First-principles data

C$_6$H$_5$Cl$_3$Se (space group P$\bar{1}$) was studied in r2SCAN+rVV10 shifted to the HSE06 gap, where its direct absorption edge (α = 1 μm⁻¹) equals 3.47 eV, its calculated absorption threshold measured from the band-gap energy equals 0.45 eV, its direct absorption edge (α = 10 μm⁻¹) equals 3.69 eV, its direct optical absorption coefficient α at λ = 589 nm equals 0.00 per μm and its ideal solar cell efficiency for a 0.5 μm thick absorber with direct absorption only equals 2.2 %.

Bi$_2$WO$_6$ (space group Aea2) was studied in r2SCAN shifted to the HSE06 gap, where its direct absorption edge (α = 1 μm⁻¹) equals 3.80 eV, its calculated absorption threshold measured from the band-gap energy equals 0.48 eV, its direct absorption edge (α = 10 μm⁻¹) equals 4.62 eV, its direct optical absorption coefficient α at λ = 589 nm equals 0.00 per μm and its ideal solar cell efficiency for a 0.5 μm thick absorber with direct absorption only equals 0.5 %.

Within r2SCAN+U shifted to the HSE06 gap, nickelaustinite CaNi(AsO$_4$)(OH) is found to have a direct absorption edge (α = 1 μm⁻¹) of 5.00 eV, a calculated absorption threshold measured from the band-gap energy of 0.73 eV, a direct absorption edge (α = 10 μm⁻¹) of 6.05 eV, a direct optical absorption coefficient α at λ = 589 nm of 0.00 per μm and an ideal solar cell efficiency for a 0.5 μm thick absorber with direct absorption only of 0.0 %.

Within r2SCAN+rVV10 shifted to the HSE06 gap, TaBr2F2 (space group Immm) is found to have a direct absorption edge (α = 1 μm⁻¹) of 3.78 eV, a calculated absorption threshold measured from the band-gap energy of 0.73 eV, a direct absorption edge (α = 10 μm⁻¹) of 3.94 eV, a direct optical absorption coefficient α at λ = 589 nm of 0.00 per μm and an ideal solar cell efficiency for a 0.5 μm thick absorber with direct absorption only of 0.8 %.

Within r2SCAN+rVV10 shifted to the HSE06 gap, KPbBr3 (space group Cmcm) is found to have a direct absorption edge (α = 1 μm⁻¹) of 3.78 eV, a calculated absorption threshold measured from the band-gap energy of 0.17 eV, a direct absorption edge (α = 10 μm⁻¹) of 4.16 eV, a direct optical absorption coefficient α at λ = 589 nm of 0.00 per μm and an ideal solar cell efficiency for a 0.5 μm thick absorber with direct absorption only of 0.3 %.

Within r2SCAN+U shifted to the HSE06 gap, Tl$_3$FeF$_6$ (space group P2$_1$/c) is found to have a direct absorption edge (α = 1 μm⁻¹) of 4.07 eV, a calculated absorption threshold measured from the band-gap energy of 0.07 eV, a direct absorption edge (α = 10 μm⁻¹) of 4.58 eV, a direct optical absorption coefficient α at λ = 589 nm of 0.00 per μm and an ideal solar cell efficiency for a 0.5 μm thick absorber with direct absorption only of 0.0 %.

C$_8$H$_{10}$Cl$_2$N$_6$Zn (space group C2/c) was studied in r2SCAN+rVV10 shifted to the HSE06 gap, where its direct absorption edge (α = 1 μm⁻¹) equals 4.10 eV, its calculated absorption threshold measured from the band-gap energy equals 0.17 eV, its direct absorption edge (α = 10 μm⁻¹) equals 4.28 eV, its direct optical absorption coefficient α at λ = 589 nm equals 0.00 per μm and its ideal solar cell efficiency for a 0.5 μm thick absorber with direct absorption only equals 0.0 %.

LiSnO(AsO$_4$) (space group C2/c) was studied in r2SCAN shifted to the HSE06 gap, where its direct absorption edge (α = 1 μm⁻¹) equals 4.65 eV, its calculated absorption threshold measured from the band-gap energy equals 0.52 eV, its direct absorption edge (α = 10 μm⁻¹) equals 5.79 eV, its direct optical absorption coefficient α at λ = 589 nm equals 0.00 per μm and its ideal solar cell efficiency for a 0.5 μm thick absorber with direct absorption only equals 0.0 %.